Simulation summary

| formula | space group | case | method | remark | result |
|---|---|---|---|---|---|
| monoclinic HfO2 | P21/c | S on O's site next to a vacancy of O, on the O site with 3 Hf neighbours at a mean 2.08 Å and the O site with 3 Hf neighbours at a mean 2.08 Å, net spin 1 μB at charge +1 and 0 μB at charge 0, in a metastable form at charge 0 | r2SCAN + one-dimensional multiphonon theory with HSE06 coupling | other routes probably dominate; depends on where the coupling is taken; such values missed their lab check badly, and real capture can be far faster | electron trapping cross-section at 300 K, direct multiphonon mechanism, trap charge +1 before capture 9e-18 cm² |
| magnesium oxide | Fm-3m, no. 225 | Tc-on-Mg substitution (Tc_{Mg}), net spin 2 μB at charge +3 and 3 μB at charge +2 | DD-r2SCAN | such values missed their lab check | photoluminescence linewidth at 0 K for recombination of a conduction-band electron with the defect in charge state +3 0.76 eV |